Calculated properties

## SnSeTe (C2/m), cell parameters taken from PtSeTe
rVV10 results
average distance from each atom to its closest neighbor: 2.792 Å
mean bond length between the Sn site and its 6 nearest neighbours: 2.831 Å

## MnNi2Li (Fm-3m), cell parameters taken from MnPd2Li
PBEsol+SOC results
theoretical band gap: 0.00 eV

## U2BiN2 (I4/mmm), biaxially strained by +2.4% in the (001) plane
DFT-PBEsol results
lattice constant a: 3.945 Å
unit-cell parameter c: 12.03 Å
density: 12.65 g/cm^3
average distance from each atom to its closest neighbor: 2.478 Å
shortest N nearest-neighbour distance: 2.250 Å
first-shell N bond distance (max.): 2.250 Å
experiment: unstrained U2BiN2 ((Na,Bi)2O2Cl type, I4/mmm): a = 3.929, c = 12.548 Å

## AsAl4B3N8 (P3m1)
GW (G₀W₀@r2SCAN) results
theoretical band gap: 2.23 eV

## Pt5Zn3 (Pbam)
DFT-PBEsol results
θD^el: 285.3 K

## CH3F2NOS (P-1), under 1 GPa
r2SCAN+D3(BJ) results
theoretical minimum direct energy gap: 5.782 eV

## Na5AgAs2 (R-3m)
PET-OMat-S+D3(BJ) (machine-learned potential) results
lowest ω_opt(Γ) (< 0 if imaginary): 57.19 cm^-1

## MnCuCoAl (F-43m)
DFT-PBEsol results
V/N: 11.8 Å^3/atom

## TaIr2 (Cmcm)
PET-OMat-S (machine-learned potential) results
heat of formation: -0.60 eV/atom

## Co5Pd (P-3m1)
DFT-r2SCAN results
theoretical band gap: 0.00 eV

## Ge7Si (P-4m2), +1% [100] uniaxial strain
revTPSS results
theoretical band gap: 0.15 eV

## scheelite-type BaWO4 (I41/a), +4.5% shear strain between [001] and [110]
optB88-vdW results
remark: doubtful
mh* (harmonic average over directions): 3.220 mₑ

## Ti3SiO (Cmcm)
DFT-PBEsol results
V/N: 12.7 Å^3/atom

## LaIrInGa4 (P4/mmm)
SevenNet-l3i5 (machine-learned potential) results
remark: without LO-TO splitting
top zone-centre optical mode: 201 cm^-1

## MgLa2ZrO6 (R-3), +1.5% biaxial strain in the (0001) plane, other dimensions held
DFT-HSE06 results
average distance from each atom to its closest neighbor: 2.153 Å
shortest O nearest-neighbour distance: 2.095 Å
first-shell O bond distance (max.): 2.117 Å

## TaTi5Fe2 (P-4m2)
PET-OMat-S (machine-learned potential) results
heat of formation: -0.08 eV/atom

## Ni3InSn2 (P6/mmm)
MACE-MPA-0 (machine-learned potential) results
B0: 103 GPa

## ZrSn2S4Se2 (C2/m)
GLLB-SC results
theoretical minimum direct energy gap: 1.383 eV

## NaLiSc2S4 (P3m1), biaxially strained by -4.5% in the (0001) plane
DFT-r2SCAN results
V/N: 17.9 Å^3/atom

## praseodymium oxysulfide (P-3m1), +1.5% (11-20) biaxial strain, out-of-plane dimension fixed
DFT-PBEsol results
density of electronic states g(E) within roughly 0.2 eV on either side of the Fermi level: 2.397 states/eV per atom
spin polarization near EF: 100 %
largest atomic spin magnetic moment: 1.861 μB
energy relative to the unstrained structure: 2.678 meV per atom
average in-plane stress (tensile positive): 3.145 GPa

## In5GaSb5As (P3m1), +1.5% biaxial strain in the (0001) plane
DFT-PBEsol results
energy relative to the unstrained structure: 3.971 meV per atom
average in-plane stress (tensile positive): 1.267 GPa

## Pd5CdSb (P4/mmm), cell parameters taken from Pd5InSb
DFT-r2SCAN results
theoretical band gap: 0.00 eV

## TiAg5 (Cmmm)
SevenNet-l3i5 (machine-learned potential) results
remark: without LO-TO splitting
top zone-centre optical mode: 168 cm^-1

## KAgPtF6 (P312), biaxially strained by +2% in the (0001) plane
B3LYP results
strong-absorption edge at α = 10 × 10⁴ cm⁻¹: 4.495 eV
589 nm reflectivity: 4.812 %
589 nm refractive index: 1.562
extinction coefficient k at 589 nm: 0.000
193 nm refractive index: 1.715
extinction coefficient k at 193 nm: 0.007